NH2N adsorbed on the Ru (0001) facet was studied in rev-vdW-DF2, where its nearest-neighbour N_ads–Ru_surf distance equals 2.00 Å, its d(N–N) in the adsorbate equals 1.41 Å and its N-H bond length of the adsorbed species equals 1.03 Å.